Simulation summary

the reaction Hf(cyclo[C(CH2)CHCHCHCH])* → Hf* + cyclo[C(CH2)CHCHCHCH]* on Hf/N-terminated HfN(100) was studied in rev-vdW-DF2 (remark: DFT didn't follow the whole path), where its Hf–C distance in the transition state, breaking bond equals 3.29 Å, its magnitude of the imaginary vibrational wavenumber at the saddle point, slab kept rigid equals 29 cm-1, its Q_ads^TS (Bader, net) equals -0.89 e and its zero-point energy correction to the forward activation energy equals -0.08 eV.
Within rev-vdW-DF2, the reaction HfCp2* + H* → Hf(Cp)* + CpH* on Si-terminated HfSi(210) (axes b < c < a) (remark: the saddle is only one stage's, and another may be higher; a lower path, on which other bonds change too, may exist; DFT didn't follow the whole path) is found to have a Hf–C distance in the transition state, breaking bond of 2.70 Å, a carbon-hydrogen distance in the activated complex (bond being formed) of 1.11 Å, a magnitude of the imaginary vibrational wavenumber at the saddle point, slab kept rigid of 84 cm-1, a Q_ads^TS (Bader, net) of 0.22 e and a zero-point energy correction to the forward activation energy of 0.03 eV.